Fe3Sn (Pm-3m, #221), tin-119 Mössbauer spectra / r2SCAN / Sn isomer shift δ (vs. CaSnO3 or SnO2): 1.43 mm/s / quadrupole splitting (QS) at the Sn site: 0.00 mm/s